Calculated properties

Calculations on the initial uptake of tris(acetylacetonato)ruthenium with no inhibitor on clean Ru(0001) vs. AlN(0001) with 75% of the surface Al atoms terminated by NH2 and 25% by NH3 (precursor gas at 10 Pa) with transition-state theory on rev-vdW-DF2//r²SCAN+rVV10 (no better than guessing on published processes) (remark: this method missed its lab check on sticking probabilities; first steps on ideal surfaces, not a film's selectivity; this approach missed its lab check on selectivity; uptake on AlN may be too high; uptake on Ru(0001) may be too high) yield a log10 of the uptake rate on Ru(0001) over that on AlN (150 °C) of 15.5, a log10 of the uptake rate on Ru(0001) over that on AlN (250 °C) of 14.2 and a log10 of the uptake rate on Ru(0001) over that on AlN (350 °C) of 13.3.